Computed values

CoNiSi2 [P21], (100) surface, 4.4 Å film by PBEsol → DOS within ~0.2 eV of EF 0.538 states/eV per atom
cubic Co3Si7 [No. 229] by MACE-MPA-0 (machine-learned potential) → ΔEf -0.36 eV atom⁻¹
tetragonal ordered Mo0.5W0.5O3 [No. 99], tantalum at the tungsten position, on 1 of 4 sublattice sites by r²SCAN (remark: doubtful) → energy of substitution -0.68 eV
monoclinic CuRbTe3 [No. 15], zinc at the copper position, on 1 of 6 sublattice sites by PBEsol → energy of substitution -0.34 eV
Hf3CoGe2 [Pnma], (001) surface, 15.4 Å film by r²SCAN → mean nearest-neighbour distance 2.518 Å, z_max − z_min of the slab's atomic positions 14.36 Å, shortest interatomic distance 2.325 Å
monoclinic VMoS3Se [No. 8], 2D sheet, 2-layer stack by r²SCAN+D3(BJ)+SOC → cleaving energy 0.51 J m⁻²
delafossite CuLaO2 by revM06 → computed largest energy gap near the Fermi level 5.715 eV, computed gap between the highest occupied and lowest unoccupied levels 5.715 eV
trigonal Co3Ru [No. 164] by r²SCAN → magnetic moment 1.33 μB/atom